Within GGA-PBEsol, Mn diffusion along the Σ7 (111) twist grain boundary in fcc Cu (remark: the same calculation in r2SCAN missed its lab check) is found to have a migration barrier of the pair of substitutional Mn and a vacancy on Cu sites (along [3-2-1]) of 1.17 eV and a migration barrier of the pair of substitutional Mn and a vacancy on Cu sites (along [14-5]) of 1.17 eV.